First-principles data

| Compound | Symmetry | Method | 450 nm reflectance [%] | 550 nm reflectance [%] | 633 nm reflectance [%] | 650 nm reflectance [%] |
|---|---|---|---|---|---|---|
| Mn2Si | I4/mmm | r2SCAN | 54 | 51 | 55 | 56 |
| BaPdRuO6 | P312 | r2SCAN | 25 | 24 | 32 | 32 |